First-principles data

crystal	symmetry	system	theory	result
Cu3PdSbSe5	P4mm	-	r2SCAN+rVV10	heat of formation -0.05 eV atom⁻¹
rutile MgF2	P42/mnm	(210) surface	r²SCAN	surface energy σ 0.93 J m-2
TaNb4Fe4Ge4	I4/m	(321) surface	r²SCAN	surface energy σ 2.08 J m-2
KGaTe2	Fdd2	-	r2SCANh	net spin moment 0.00 Bohr magnetons per atom
intermetallic SrTi₃Ag₅	I4/mmm	-	r²SCAN	ρ_calc 6.98 g/cc; E_hull (compound itself excluded from the hull) 64 meV/atom; cohesive energy Ec 3.42 eV atom⁻¹; total density of states (TDOS) at EF 0.57 per eV per atom
Ti₄RuGe (titanium ruthenium germanide)	P1	-	r²SCAN	ρ_calc 6.32 g/cc; E_hull (compound itself excluded from the hull) 98 meV/atom; cohesive energy Ec 5.34 eV atom⁻¹; total density of states (TDOS) at EF 0.59 per eV per atom
Hf₃P₄ (hafnium phosphide)	P4/nmm	-	r2SCAN+rVV10	ρ_calc 9.05 g/cc; E_hull (compound itself excluded from the hull) 70 meV/atom; cohesive energy Ec 6.10 eV atom⁻¹; total density of states (TDOS) at EF 0.31 per eV per atom
Mg3IrO6	R-3	-	r²SCAN	maximum local magnetic moment 1.18 Bohr magnetons; Js 0.00 T; FM stabilisation energy against the most favourable competing order -59.9 meV per magnetic atom